DFT results

According to r2SCAN+rVV10 with spin–orbit coupling, Se-substitutional Si in freestanding ML 2H-MoSe2 (remark: such values missed their lab check) has a transition level above valence band (0/-1) of 0.86 eV, a transition level below conduction band (0/-1) of 0.60 eV and a transition level relative to the vacuum level (0/-1) of -4.62 eV.

According to HISS, the vacancy-H pair (v_Ga–H_i) in monoclinic InGaZnO4 in P2/m, no. 10 (with its cations ordered, net spin 1 μB at charge +1 and 0 μB at charge 0) (remark: one charge is never the lowest (negative U); this method missed its lab check) has a transition level above valence band (+1/0) of 1.95 eV and a transition level below conduction band (+1/0) of 2.09 eV.